Simulation summary

BaSe3(001) [P-42_1m]/SrO(100) [Fm-3m] junction by r²SCAN+rVV10 with HSE06 band edges → barrier height for holes going from the film to the substrate -0.201 eV, barrier height for electrons going from the substrate to the film -3.12 eV
Ge2As2Te5(0001) [P-3m1]/La2O3(0001) [P-3m1] junction by r²SCAN+rVV10 with HSE06 band edges → barrier height for holes going from the film to the substrate 1.92 eV, barrier height for electrons going from the substrate to the film -2.90 eV